{"compound": "MoCsF4", "space_group": "P21/c, No. 14", "method": "r2SCAN+U", "electron effective mass m* [m0]": 1.10}
{"compound": "KLiMnCO7P", "space_group": "P21, No. 4", "method": "r2SCAN+U", "electron effective mass m* [m0]": 1.40}
{"compound": "C4H8Li2N8O10", "space_group": "P-1, No. 2", "method": "r2SCAN+rVV10", "electron effective mass m* [m0]": 7.20}
{"compound": "UBaKS4", "space_group": "I4mm, No. 107", "method": "r2SCAN+rVV10", "electron effective mass m* [m0]": 4.60}